| Crystal | Space group | Case | Theory | Result |
|---|---|---|---|---|
| TaON | C2/m | - | DFT-r2SCAN | density 8.68 g/cm³; decomposition energy ΔEd (compound minus competing phases) 44 meV atom⁻¹; cohesive energy 7.30 eV/atom |
| Fe3Ni | P4/mmm | (203) surface | DFT-r2SCAN | electron work function 4.64 eV |